Computed values

tetragonal CClN [No. 107], at a pressure of 1.5 GPa by HSE06+D3 => cell parameter a 4.738 angstrom, c 5.550 angstrom, ρ_calc 1.638 g/cm³, average distance from each atom to its closest neighbor 1.304 angstrom, shortest Cl–neighbor distance in the first coordination shell 1.599 angstrom, longest Cl bond length in the first coordination shell 1.599 angstrom
trigonal Co4WTa [No. 164] by AM05 => DOS within ~0.4 eV of E_F 1.464 states/eV per atom
Ac2OH4 [R-3m] by HSE06 => ρ_calc 8.144 g/cm³, average distance from each atom to its closest neighbor 2.450 angstrom, cell parameter a 4.067 angstrom, c 20.24 angstrom, ⟨d_NN⟩ (O site, 14-fold coordination) 2.768 angstrom
Pb2UP2O10 [C2/m] by revTPSS (remark: doubtful: it includes the strain energy of another functional's geometry) => formation energy from the elements -2.20 eV atom⁻¹